Simulation summary

At the SOGGA level, AuCuLu$_{10}$ (No. 139) (+1.2% [001] uniaxial strain) shows a volume of 25 Å^3/atom.
At the DFT (PBEsol) level, GaSb$_2$BP$_4$ (No. 6) shows a lowest optical-branch frequency at the BZ center (negative for an imaginary mode) of 60.80 1/cm.
At the DFT (PBEsol) level, Cs2KNa3F6 (C2) shows an ε(0) of 9.
According to DFT (r2SCAN), VHfTi$_2$Ge$_2$ (No. 115) has a formation energy per atom of -0.5 eV/atom.
According to DFT (r2SCAN), GaBNP (Pmc21) has a volume of 12 Å^3/atom.
At the DFT (PBEsol) level, AlPt$_2$ (No. 36) shows a lowest optical-branch frequency at the BZ center (negative for an imaginary mode) of 50.49 1/cm.
At the PET-OMat-S (machine-learned potential) level, Al$_2$InN$_3$ (No. 119) shows a volume of 12 Å^3/atom.
According to DFT (r2SCAN), AlInBaTe$_4$ (No. 125) has a calculated lowest direct band-gap energy E$_{dir}$ of 1.464 eV.